Simulation summary

At the PBEsol level, the (11-20) surface of TaNbC2 [P-6m2] (7.4 Å film) shows a density of states within about 0.2 eV of the Fermi level of 0.531 states/eV per atom.

At the PET-MAD-S 1.6 (machine-learned potential) level, the (001) surface of PbWS$_4$ [I4$_1$/a] (thickness t = 15.5 Å) shows a surface energy of 0.12 J/m².

At the r2SCAN level, HfZr$_2$TiO$_8$ [Amm2] shows a highest zone-centre vibration of the computed cell of 727.3 cm⁻¹.

At the PBE+D3 level, a neutral Cd monovacancy (site 2 of 3) in Cd$_3$HgS$_4$ [P3m1] (32-atom host supercell, chemical potentials taken from the elemental phases) (remark: doubtful: it includes the strain energy of another functional's geometry) shows a formation energy of 4.11 eV.

At the PBE level, RuNiAl$_2$ [P4/mmm] shows a lowest optical phonon at the zone centre (negative if imaginary) of 166.3 cm⁻¹.

According to LAK, Ge$_2$SnSiO$_8$ [P1] (remark: doubtful: it includes the strain energy of another functional's geometry) has an energy of mixing from GeSiO4 and GeSnO4 in the C2 structure of -3.326 meV/atom.

At the PBE level, the (001) surface of GeSiO$_4$ [P2$_1$/c] (thickness t = 9.4 Å) shows an electron affinity of 4.53 eV.

At the PBEsol level, KNaSb2O6 [R3] shows a volume of 14.6 Å³ per atom.